With AM05, we obtain for a sheet of NbMoS3Se (remark: doubtful) an E_vac − E_F of 5.9 eV.